First-principles data

RPBE on rescaled r2SCAN geometries predicts that bromine trapped by the silicon vacancy in IrSi [Pnma] (Br coordinated by 6 Ir and 4 Si) (remark: not checked against measurements; the lowest interstitial has a host atom off its site, which may take a high barrier to reach; the small cell strains the interstitial, raising its energy) has a binding energy of interstitial bromine to the vacancy excluding ZPE (positive for attraction) of 4.79 eV and a trapping energy of interstitial bromine at the vacancy (positive if trapping is favourable, including r2SCAN zero-point energy) of 4.79 eV.